Simulation summary

| formula | symmetry | functional | spin moment of V [μB] |
|---|---|---|---|
| VAu2 | Cmcm | LAK | 2.39 |